Simulation summary

Task: estimate the r²SCAN result for interstitial H in amorphous In-Ga-Zn oxide (In:Ga:Zn = 3:1:1) (charge -1, with H bonded to In at 1.82 Å, In at 2.17 Å, and 2.62 Å from the nearest O) (remark: a learned potential made the glass; this method's wavenumbers just missed their lab check).
Answer: highest harmonic wavenumber of H 1485 cm-1 and Bader charge of H -0.45 e

Q: What does HSE give for an O vacancy (charge +1; the missing O was bonded to 1 Ga and 2 Zn; nearest metals Ga at 1.8 Å, Zn at 2.1 Å, Zn at 2.1 Å, Zn at 3.2 Å and Zn at 3.5 Å) in amorphous InGaZnO4 generated with a cooling rate of 3 K/ps (remark: not checked against measurements; a learned potential made the glass)?
A: The energy relative to the mean of the two neighbouring charge states (positive if this form is never stable) is 0.75 eV.

Task: estimate the HSE result for polar o-HfO2 with 9.38% of the cations replaced by Ni and 4.69% of the O sites left vacant as compensation (at zero stress, single quasirandom Hf29Ni3O61 supercell without domain walls, tensor axes: 1 long axis, 3 along P (P = 0 in fluorite)) (remark: not checked against measurements).
Answer: elastic constant C11 334 GPa, elastic constant C22 364 GPa, elastic constant C33 368 GPa, elastic constant C23 117 GPa, elastic constant C13 101 GPa and elastic constant C12 128 GPa

Q: What does rev-vdW-DF2 give for a cluster of 2 Mo atoms on a MoS2 monolayer (not reacted with the substrate) (remark: the same calculation in r2SCAN+rVV10 missed its lab check; rests on an intact structure that is metastable against reacting with the surface)?
A: The energy of the heaped or upright form less the flat-lying form is 0.37 eV.

Q: What does HSE give for a near-interface As dangling-bond trap with Al, Ga and In back bonds (one of each) for Al2O3 on As-terminated In0.5Ga0.5As(001) (1.1 Å into the In0.5Ga0.5As from interface 1, the upper As-terminated (001) face of In0.5Ga0.5As against Al2O3, total charge +1, reaction: As-H + H in a bond of the channel → bare As + H2) (remark: one path at one site in one model; the bonds that change differ from those named; not checked against measurements)?
A: The forward barrier is 1.37 eV, the reverse barrier is 1.08 eV and the reaction energy (final less initial state) is 0.28 eV.

Task: estimate the rev-vdW-DF2 result for the band of the Si-H stretch of SiH2 bonded to two Si (2 modes per cell) at the reacting site after the step Si2H6(g) → Si2H5* + H* (at the two atoms of one dimer (bare Si and bare Si)) on clean Si0.75Ge0.25(001)-2×1 (cell covering 2.4 square nanometres) (remark: not checked against measurements; the product may have lower forms).
Answer: infrared intensity (per cell, field normal to the surface) 12 km/mol

Task: estimate the ωB97X-D3(BJ) result for gaseous Ni(CO)2(SMe2) (name: dicarbonyl(dimethyl sulfide)nickel).
Answer: Hirshfeld charge on the Ni atom -0.10 e, Hirshfeld charge on each carbonyl ligand -0.06 e and Hirshfeld charge on the dimethyl sulfide ligand 0.22 e

Task: estimate the r2SCAN on PBEsol geometries result for randomly distributed N interstitials in RuAl (ruthenium aluminide) (Pm-3m, No. 221) (c = 11.8/100 per lattice site).
Answer: rough share of the projected density of states at the Fermi level (on Ru) 96 %, rough share of the projected density of states at the Fermi level (on Al) 0.0 % and rough share of the projected density of states at the Fermi level (on N) 4 %

Task: estimate the r2SCAN+rVV10 result for a Pca2_1 Hf0.5Zr0.5O2 (100) slab in vacuum (6 cation layers) (-1.5% in-plane biaxial strain, no adsorbates, polar axis along [001], Hf and Zr on alternating planes) (remark: not checked against measurements).
Answer: mean bond length of O bound to 2 cations (at the polarization's negative face) 2.01 Å, mean Bader charge of O bound to 2 cations (at the polarization's negative face) -1.27 e, mean bond length of O bound to 3 cations (at the polarization's negative face) 2.06 Å, mean Bader charge of O bound to 3 cations (at the polarization's negative face) -1.30 e, mean bond length of O bound to 4 cations (at the polarization's negative face) 2.21 Å and mean Bader charge of O bound to 4 cations (at the polarization's negative face) -1.34 e

Task: estimate the RPBE result for a single Cu adatom on Cu(100) with a 3:1 Cu:Zn mixed surface layer (remark: the same calculation in r2SCAN+rVV10 missed its lab check on metal adatoms; the added element's arrangement is assumed).
Answer: adsorption energy from the free atom (negative if bound) -2.442 eV

Q: What does r2SCAN+rVV10 give for bare Si(100), with buckled dimers (p(2×2)) (remark: a thin slab's edges, which may be those of its other face)?
A: The valence band maximum relative to the vacuum level is -5.32 eV and the conduction band minimum relative to the vacuum level is -4.99 eV.

Q: What does HSE06 on r2SCAN+rVV10 geometries give for As-doped 2H-WSe2 (P63/mmc, 6.25% of Se sites substituted, 2.0×10²¹ cm⁻³) (layered crystal in bulk form, neutral dopant superlattice, r2SCAN+rVV10 cell parameters of the undoped host, SOC excluded) (remark: this method missed its lab check)?
A: The optical effective mass (undoped host with as many holes in rigid bands) is 0.838 m_e and the unscreened plasma energy (undoped host with as many holes in rigid bands) is 1.82 eV.

Task: estimate the rev-vdW-DF2//r2SCAN+rVV10 result for the reaction Hf(OiPr)4 → C12H27HfO4* + H* (by C-H scission; Hf(OiPr)4 = tetraisopropoxohafnium) at a full inhibitor layer of aniline (bound by aniline → C6H6N* + ½ H2; 2.0 per nm²) on clean W(110) (cell footprint 1.48 nm²) (remark: not checked against measurements).
Answer: transition-state energy (relative to the separated reactants) -0.18 eV, activation barrier (from the adsorbed state) 1.40 eV and shift of the transition-state energy by the inhibitor (inhibited less uninhibited surface, each at its best site) 2.59 eV

Task: estimate the RPBE result for the Al adatom on Al-terminated I4/mmm Al4Ca(112) (ideal cut, lowest-energy termination) (remark: not checked against measurements).
Answer: effective formation energy (against the bulk, stoichiometric crystal at 300 °C) 0.41 eV

Q: What does binary-encounter-Bethe (BEB) theory on Hartree-Fock orbitals with an ωB97M-V threshold give for gaseous SiCl(NMe2) (name: chloro(dimethylamido)silicon) (remark: not checked against measurements)?
A: The total electron-impact ionization cross section at 10 eV is 0.194 Å², the total electron-impact ionization cross section at 12 eV is 0.817 Å², the total electron-impact ionization cross section at 15 eV is 2.25 Å², the total electron-impact ionization cross section at 20 eV is 5.30 Å², the total electron-impact ionization cross section at 30 eV is 9.68 Å² and the total electron-impact ionization cross section at 50 eV is 13.2 Å².

Task: estimate the r2SCAN+rVV10 result for perovskite SrTiO3 with 4 Ca for Sr in 8 formula units (one quasi-random cell, (001) film clamped to the lattice of LaNiO3, space group Pm) (remark: not checked against measurements; the perovskite cell's tilts and polarity may come from its cation order; for one orientation of the dopants).
Answer: strain energy relative to the stress-free cell 29.9 meV per formula unit

Task: estimate the r2SCAN+rVV10 result for Sr and Ge co-doped wurtzite AlN (8.33% and 8.33% of cation sites, respectively) (fully relaxed Al40Sr4Ge4N48 supercell, one special quasi-random structure).
Answer: density 3.728 g/cm³, effective polar phonon frequency (perpendicular to c) 608 cm-1 and effective polar phonon frequency (along c) 517 cm-1

Q: What does rev-vdW-DF2 give for Co(tmeda)(C2H4) adsorbed on Co(0001) (tmeda: tetramethylethylenediamine) (remark: this method missed its lab check)?
A: The formation energy (against Co(s), CH4(g), NH3(g) and H2(g)) is 6.26 eV.

Q: What does rev-vdW-DF2//r2SCAN+rVV10 give for the reaction O-H* + SiMe3(NMe2) → O-SiMe3* + HNMe2 (SiMe3(NMe2) = (dimethylamino)trimethylsilane) on Cu2O(100) model of the Cu native oxide, with 5.6 bridging OH sites per nm² (cell footprint 1.43 nm²) (remark: not checked against measurements)?
A: The reaction energy (from the separated reactants to the adsorbed products) is -1.54 eV, the reaction energy (from the separated reactants to the separated products) is -0.90 eV and the desorption energy of the gaseous product is 0.64 eV.

Task: estimate the transition-state theory on ωB97M-V//r2SCAN+rVV10 with a CCSD(T) cluster correction result for the reaction O-H* + Si(nPr)Cl3 → O-Si(nPr)Cl2* + HCl (first ligand exchange) on α-cristobalite SiO2(101) surface with a single-silanol density of 4.9 nm⁻² (cell cross-section 1.63 nm² parallel to the surface) (remark: r2SCAN+rVV10 missed its lab check on barriers; a higher saddle may lie on the way).
Answer: log10 of the rate of crossing the barrier in s⁻¹ (from the gas at 1 Torr, per free site, 100 °C) -5.7, log10 of the rate of crossing the barrier in s⁻¹ (from the gas at 1 Torr, per free site, 200 °C) -4.8, log10 of the rate of crossing the barrier in s⁻¹ (from the gas at 1 Torr, per free site, 300 °C) -4.1, log10 of the rate of crossing the barrier in s⁻¹ (from the gas at 1 Torr, per free site, 400 °C) -3.7, log10 of the rate constant of crossing the barrier in s⁻¹ (from the adsorbed state, 100 °C) -1.0 and log10 of the rate constant of crossing the barrier in s⁻¹ (from the adsorbed state, 200 °C) 1.6

Q: What does r2SCAN + SOC give for Ag2CaGe2 (I4/mmm, No. 139) (remark: not checked against measurements)?
A: The squared Drude plasma energy (along a) is 24.4 eV² and the squared Drude plasma energy (along c) is 38.6 eV².

Q: What does transition-state theory with Eckart tunneling on PBE0-D3(BJ)//ωB97X-D3(BJ) give for the gas-phase insertion Ti(CH3)Cl3 + SiH2 → Ti(SiH2CH3)Cl3 (remark: the same calculation in ωB97M-V missed its lab check on rates; overstated, as the saddle lies below the reactants; may be far slower at low pressure)?
A: The log10 of the rate constant in cm³ molecule⁻¹ s⁻¹ (100 °C, high-pressure limit) is -12.1, the log10 of the rate constant in cm³ molecule⁻¹ s⁻¹ (200 °C, high-pressure limit) is -12.3, the log10 of the rate constant in cm³ molecule⁻¹ s⁻¹ (300 °C, high-pressure limit) is -12.4 and the log10 of the rate constant in cm³ molecule⁻¹ s⁻¹ (400 °C, high-pressure limit) is -12.5.

Task: estimate the r2SCAN+rVV10 result for single Pb atom on free-standing graphene with a six-atom vacancy (one ring removed) whose 6 edge atoms are each terminated by one H (adatom binding site, substrate supercell of 72 atoms).
Answer: work function (on the atom's side) 3.84 eV

Task: estimate the harmonic transition-state theory on RPBE//rev-vdW-DF2 result for the loss of one Cl atom from adsorbed Hf(NH2)Cl to the Hf/N-terminated HfN(100) surface, leaving Hf(NH2)* and Cl* (remark: the program warned about an electronic state).
Answer: log10 of the forward rate constant in s⁻¹ (200 °C) 0.6, log10 of the forward rate constant in s⁻¹ (300 °C) 2.7, log10 of the forward rate constant in s⁻¹ (400 °C) 4.2 and log10 of the backward rate constant in s⁻¹ (300 °C, per site at unit coverages) 9.6